Simulation summary

compound  symmetry  system  theory  calculated width of the largest electronic gap close to E_F [eV]  calculated gap between the highest occupied and lowest unoccupied levels [eV]  experimental value
GeBiSbTe₄  R3m  V(Te)× defect (next to 3 Ge and 3 Sb), supercell of 28 atoms  HSEsol  0.389  0.182  undoped GeBiSbTe4 (trigonal, R-3m): band gap = 0.2 eV